When the etch step (*O)3SiF + HF(g) + HF(g) → (*O)2SiF2 + *OH + HF(g) (HF breaking the Si-O back bond, with a second HF as the proton's relay; once the site has reacted with 1 HF) on α-quartz SiO$_{2}$(0001) with a bare, siloxane-reconstructed surface (1.44 nm² surface cell) is calculated with rev-vdW-DF2//r2SCAN+rVV10 (remark: not checked against measurements), the co-adsorption energy of both molecules before reaction (negative if bound) is -0.68 eV, the reaction energy (from the separated reactants to the separated products) is 0.18 eV, the reaction energy (from the separated reactants to the separated products, at the best site found) is -0.34 eV and the reaction energy (from the separated reactants to the adsorbed products, before desorption) is -0.13 eV.
We ran rev-vdW-DF2//r2SCAN+rVV10 on the reaction N-AlEt2* + NH3 + NH3 → N-AlEt(NH2)* + C2H6 + NH3 (co-reactant's ligand exchange; following N-H* + AlEt3 → N-AlEt2* + C2H6; the grafted Al is bonded to one N and two NH2 of the surface) on β-Si3N4(0001) with 6.0 NH2 and 6.0 NH per nm² (1.50 nm² cell) (remark: not checked against measurements; includes a rearrangement of the surface; other bonds change too) and found that its co-adsorption energy of both molecules before reaction (negative if bound) is -1.22 eV.
When the etch step (*Ge)GeCl3 + HF(g) + H2O(g) → *GeH + GeCl3F(g) + H2O(g) (HF breaking the last Ge-Ge back bond, with H2O as the proton's relay) on slab of Ge(111) whose top-layer atoms are each capped with one H (1.25 nm² surface cell) is calculated with HSE06-D3(BJ)//r2SCAN+rVV10 with a ωB97M-V cluster correction (remark: not checked against measurements), the co-adsorption energy of both molecules before reaction (negative if bound) is -0.72 eV, the reaction energy (from the separated reactants to the separated products) is 0.62 eV, the reaction energy (from the separated reactants to the adsorbed products, before desorption) is 0.05 eV and the desorption energy of both gaseous products is 0.56 eV.